Calculated properties

With LDA on r²SCAN+rVV10 geometries, we obtain for an unsupported 6-cation-layer Hf0.5Zr0.5O2 (101) slab cleaved from the tetragonal P42/nmc phase (indexed on a 3.6 × 3.6 × 5.2 Å cell, Hf and Zr in alternate planes, with 2 H2O taken up on each face, doped with 2 Y for Hf and 1 O vacancy per 45 Å² cell, dopants in the outermost cation layer at the face with the higher vacuum level before doping) (remark: not checked against measurements) a doping reaction energy (reactant: bixbyite Y2O3, by-product: monoclinic HfO2) of -0.619 eV per Y.
With r²SCAN+rVV10, we obtain for the 6-cation-layer unsupported (101) slab of anatase TiO2 (space group I41/amd) (2×1, bare, 2 Y for Ti and 1 O vacancy per cell (39 Å²), dopants in the cation layer just beneath the outermost one) (remark: not checked against measurements) a solution energy (taking up bixbyite Y2O3 and giving off rutile TiO2) of 0.832 eV per Y and a doping-induced shift of the dopant-side vacuum level relative to the far-side vacuum level of -0.45 eV.